First-principles data

| Formula | Case | Functional | Remark | Result |
|---|---|---|---|---|
| the reaction HCl* + O* → OH* + Cl* on Mo/N-terminated β-Mo2N(001) | - | RPBE//rev-vdW-DF2 | no saddle, as the path falls straight to the products; the top lies below the separated reactants or products | E<sub>a</sub> along the proposed path (from separately adsorbed reactants) -0.19 eV |
| pristine Si(001)(2×1) | band of the symmetric stretch of H bonded to Ge and Si (one mode per cell) at the reacting site after the step Ge2H6(g) → Ge2H5* + H* (at the two atoms of one dimer (bare Ge and bare Ge)), cell area 2.4 nm² | r2SCAN+rVV10 | not checked against measurements; the product may have lower forms | infrared intensity per cell for polarization perpendicular to the surface 3.4 km/mol |
| hydroxylated wurtzite ZnO(0001) (5.6 bridging OH/nm²) | surface Zn atom (bonded to 4 O; 1.4 Å below the adsorbate-free surface's top heavy atom; one of 3 alike) beside intact adsorbed SiMe2(NMe2)2, adsorbed at an areal density of 0.92/nm² | r2SCAN ΔSCF on r2SCAN+rVV10 geometries | its lab check passed, but had no case like this; the slab has an unscreened polarization field; the slab's own field lowers the top's lines by roughly 0.2 eV against the substrate's; its calibration, in a metal, may not carry over; a bond of the surface opens | BE(Zn 2p3/2) relative to E<sub>vac</sub> of the surface prior to adsorption (single-line experimental calibration) 1024.29 eV |
| reaction Rh(EtCp)(CO)2* → Rh(cyclo[C(CHCH3)CHCHCHCH])(CO)2* + H* on Rh(111) precovered with 10.2 O per nm² | surface cell area 1.57 nm² | harmonic transition-state theory on optB88-vdW//rev-vdW-DF2 | the same calculation in rev-vdW-DF2 missed its lab check on clean surfaces' barriers; the barrier may be far too high, as the path may not begin at the reactant's lowest pose; may be too fast, as any rise to the separated fragments isn't counted | log10 of the rate constant of the forward reaction in s⁻¹ at 200 °C -0.9; log10 of the rate constant of the forward reaction in s⁻¹ at 300 °C 1.6; log10 of the rate constant of the forward reaction in s⁻¹ at 400 °C 3.4; log10 of the reactive sticking probability at 300 °C, assuming no blocking by the layer 0.0 |
| AlSb (F-43m) with 6.25% of the Sb atoms replaced by Te (1.1×10²¹ cm⁻³) | ordered neutral dopants, r2SCAN+rVV10 lattice parameters of the pristine host, spin-orbit coupling neglected | TASK on r2SCAN geometries | not checked against measurements | root-mean-square matrix element for electron scattering by dopants, multiplied by the cell volume, at wavevector transfer 1.02 Å⁻¹ and 0.02 eV from the band edge 58 eV Å³ |
| *CO<sub>2</sub> → *CO + *O on Ir(211) predosed with oxygen to 5.5 atoms nm⁻² | surface cell area 1.09 nm² | RPBE//rev-vdW-DF2 | - | reverse reaction barrier with respect to separately adsorbed products 1.39 eV; transition-state energy relative to the gas-phase reactant 1.51 eV |
| m-zirconium dioxide | C substitutional on O (CO), O site with 3 Zr ligands, mean bond length 2.09 Å, net spin moment 1 μB when the charge is +3 and 2 μB when it is +2 | HISS | it has rearranged away from the named sites; one charge is never the lowest (negative U); the spin is unsure; one vibration describes it poorly; such values missed their lab check | Huang–Rhys factor in charge state +3, starting from the geometry of charge state +2 26; effective mode energy in charge state +3, one-dimensional +3/+2 configuration coordinate 85 meV; effective mode energy in charge state +2, one-dimensional +3/+2 configuration coordinate 34 meV |
| substitutional nitrogen (N_O) near the interface in an amorphous Al<sub>2</sub>O<sub>3</sub>-on-InGaZnO<sub>4</sub> stack, both layers amorphous | mixed In/Zn coordination (2 In, 2 Zn), 1.8 Å inside a-InGaZnO<sub>4</sub> from interface 2 | TASK | one site in one model; a metastable level in HSE06; the glass itself may hold the carrier; the same calculation in HSE06 missed its lab check | (+1/0) charge transition level above the VBM of amorphous InGaZnO<sub>4</sub> 0.42 eV; (0/-1) charge transition level above the VBM of amorphous InGaZnO<sub>4</sub> 0.80 eV |